Simulation summary

Ag3Zn6Ga2 [C2/m] / r2SCAN / PDOS(E$_{F}$) of silver 4d orbitals per eV per atom of Ag 0.037 / PDOS(E$_{F}$) of zinc 3d orbitals per eV per atom of Zn 0.007 / PDOS(E$_{F}$) of gallium 4s orbitals per eV per atom of Ga 0.10 / PDOS(E$_{F}$) of gallium 4p orbitals per eV per atom of Ga 0.32